LaGdO2Te (No. 107) was studied in r2SCAN + SOC, where its MAE per unit volume equals 0.11 MJ/m³ and its magnetocrystalline anisotropy energy equals 0.075 meV per magnetic atom.
Within r2SCAN + SOC, V2Co3Si (No. 194) is found to have a MAE per unit volume of -0.31 MJ/m³ and a magnetocrystalline anisotropy energy of -0.027 meV per magnetic atom.
LaSc2Fe9 (No. 166) was studied in r2SCAN + SOC, where its MAE per unit volume equals -0.67 MJ/m³ and its magnetocrystalline anisotropy energy equals -0.084 meV per magnetic atom.
CrCu3Au12 (No. 123) was studied in r2SCAN + SOC, where its MAE per unit volume equals 0.26 MJ/m³ and its magnetocrystalline anisotropy energy equals 0.43 meV per magnetic atom.